Within DFT (PBE), matlockite (PbFCl) [P4/nmm] (at 4 GPa) is found to have a mean electron mass of 0.40 electron masses.
ordered Ge1.5Si1.5N4 [#174] (biaxially strained by -3% in the (0001) plane) was studied in PBE+D3, where its mean electron mass equals 0.45 electron masses.